Crystal & Space group & Theory & Result \\
\hline
PtCo$_{2}$Sb$_{6}$ & P$\bar{3}$1m & r2SCAN meta-GGA & average interband contribution to Im(ε) in the 800–2500 nm range 20 \\
TlPaB$_{2}$O$_{6}$ & C2/c & r2SCAN meta-GGA & effective mass of holes at 3° to the c-axis 4.1 m₀; m$_{h}$* (3° from a*) 4.5 m₀; hole effective mass along the b axis 6.8 m₀ \\
Pt$_{4}$BaGe & C2/m & r2SCAN meta-GGA & barium 5p occupation number per atom 6.0; occupied Ba 5p band center relative to the Fermi level -12.88 eV; platinum 5d occupation number per atom 9.1; occupied Pt 5d band center relative to the Fermi level -3.00 eV; germanium 4s occupation number per atom 1.5; occupied Ge 4s band center relative to the Fermi level -8.99 eV \\
Mg2AlGe & P21/m & r2SCAN meta-GGA & L* 85; CIELAB a* (+ red, − green) 0.00; b* -3; CIELAB chroma 3 \\